DFT results

| formula | space group | case | functional | remark | result | measured |
|---|---|---|---|---|---|---|
| InGaAlAs3 | P3m1 | (11-20) surface, 8.2 Å film | PET-OMat-S (machine-learned potential) | - | surface energy 0.51 J m⁻² | - |
| ZrRuN2 | R-3m | (11-20) surface, 8.2 Å film | rev-vdW-DF2 | - | workfunction 4.33 eV | - |
| Tl2O | No. 166 | 2D form, 2-layer-thick film | PBE+D3(BJ) | - | conduction band minimum below the vacuum level 3.72 eV | - |
| MnP2SnSe4S2 | - | 2D form | HSE06 hybrid DFT | - | conduction band minimum below the vacuum level 3.73 eV | - |
| ordered W0.5Mo0.5O3 | No. 99 | vanadium substituting for Mo, 1 out of 4 | DFT (PBE) | doubtful | total magnetic moment per cell 0.107 μ_B; largest local spin magnetic moment μ_spin 0.007 μ_B | - |
| SnGeSi | No. 156 | B_Si (site 2 of 4), 1 out of 12 | DFT (PBEsol) | doubtful | substitutional energy 1.30 eV | - |
| InGa2As3 | Cm | Pb substituting for Ga (site 2 of 2), under +0.8% of biaxial strain in the (10-10) plane ({211} on the underlying cubic axes), 1 in 8 | r2SCAN meta-GGA | - | computed energy separation between the highest filled and lowest empty states 0.000 eV | - |
| MoSiC2 | No. 156 | - | DFT (PBE) | doubtful | D(E) averaged from about 0.2 eV below to about 0.2 eV above EF 0.280 states/eV per atom | - |
| orthorhombic tridymite (SiO2) | No. 20 | (110) face, film thickness 4.4 Å | HSE06 hybrid DFT | - | IP 9.62 eV | SiO2 (amorphous): ionisation energy = 9.4 eV |
| ordered AlP0.2Sb0.2As0.6 | No. 1 | V_Al⁰ (next to 2 As and 2 Sb), 30-atom supercell, elemental reference states | DFT-LDA | doubtful: it includes the strain energy of another functional's geometry | formation enthalpy 3.11 eV | - |
| W4SSe7 | P3m1 | - | PBE0@PBE | - | computed largest spacing between adjacent energy levels near the Fermi level 1.951 eV; computed energy separation between the highest filled and lowest empty states 1.951 eV | - |
| LiNiCdIn | No. 216 | - | PW91 | - | D(E) averaged from about 0.2 eV below to about 0.2 eV above EF 0.391 states/eV per atom; average Fermi velocity 8.497 10⁵ m/s | - |